First-principles data

When Ca4Al6O12S (I-43m) is calculated with DFT (r2SCAN) (remark: signs depend on the cell's orientation), the second-harmonic coefficient (d14) is -0.56 pm/V.

When hilgardite-1A (Ca₂B₅O₉Cl·H₂O) is calculated with DFT (r2SCAN) (remark: signs depend on the cell's orientation), the second-harmonic coefficient (d33) is -0.95 pm/V, the second-harmonic coefficient (d22) is 0.92 pm/V, the second-harmonic coefficient (d31) is 0.80 pm/V, the second-harmonic coefficient (d13) is -0.77 pm/V, the second-harmonic coefficient (d11) is 0.69 pm/V and the second-harmonic coefficient (d16) is -0.32 pm/V.

When CuInSiTe4 (I-4) is calculated with DFT (r2SCAN) (remark: signs depend on the cell's orientation), the second-harmonic coefficient (d14) is 93.3 pm/V and the second-harmonic coefficient (d31) is 60.3 pm/V.

When hafnium nickel germanide (HfNiGe) (F4̄3m) is calculated with DFT (r2SCAN) (remark: signs depend on the cell's orientation), the second-harmonic coefficient (d14) is -145 pm/V.

We ran DFT (r2SCAN) on Ca3Si2O6(OH)2·2H2O (Cc) (remark: signs depend on the cell's orientation) and found that its second-harmonic coefficient (d11) is 0.36 pm/V, its second-harmonic coefficient (d12) is -0.19 pm/V, its second-harmonic coefficient (d13) is 0.11 pm/V, its second-harmonic coefficient (d33) is 0.11 pm/V, its second-harmonic coefficient (d32) is 0.10 pm/V and its second-harmonic coefficient (d31) is 0.07 pm/V.

We ran DFT (r2SCAN) on Sr₄SbAsO (I4mm) (remark: signs depend on the cell's orientation) and found that its second-harmonic coefficient (d33) is 6.20 pm/V and its second-harmonic coefficient (d31) is -5.02 pm/V.

We ran DFT (r2SCAN) on tungsten molybdenum sulfide (W₃MoS₈) (P6̄m2) (remark: signs depend on the cell's orientation) and found that its second-harmonic coefficient (d22) is 5.02 pm/V.

When dirubidium trisulfide (Rb₂S₃) (Cmc2₁) is calculated with DFT (r2SCAN) (remark: signs depend on the cell's orientation), the second-harmonic coefficient (d33) is -34.9 pm/V, the second-harmonic coefficient (d31) is -28.0 pm/V and the second-harmonic coefficient (d32) is -3.50 pm/V.